Simulation summary

Formula & Symmetry & Functional & Remark & Energy of mixing from CuVO3 and CuNbO3 in the R-3 structure [meV/atom] \\
\hline
Cu2NbVO6 & R3, rhombohedral & LDA+U & doubtful: it includes the strain energy of another functional's geometry & 4.168 \\